| formula | space group | case | method | remark | result |
|---|---|---|---|---|---|
| Zn6SSe5 | Pmm2 | Cd substituting for Zn (site 3 of 4), 1 in 24 | MACE-MPA-0 (machine-learned potential) | - | ΔE_sub 0.35 eV |
| tetragonal Mo5VTa6C2N6 | P4mm, no. 99 | middle pair | HISS | doubtful: it includes the strain energy of another functional's geometry | pairwise interaction energy ΔE_int (positive = repulsive) -0.076 eV |